Task: estimate the r2SCAN result for silver at the Σ5 (210)[001] symmetric tilt grain boundary in fcc copper (one solute atom per 0.86 nm²) (remark: this method missed its lab check).
Answer: ΔE_seg for the most stable segregation site, bulk Cu substitutional reference (negative = attractive) -0.59 eV